Calculated properties

Q: What does GGA-PBEsol give for the In(S)⁰ defect in InSc3S (No. 221) (40-atom cell, from the pure elements) (remark: doubtful)?
A: The defect formation energy is 7.1 eV.

Q: What does HSE06 hybrid DFT give for the V(Hf)⁰ defect (4-fold site) in NbHf2ScO8 (No. 82) (24-atom cell, from the pure elements) (remark: doubtful: it includes the strain energy of another functional's geometry)?
A: The defect formation energy is 16.9 eV.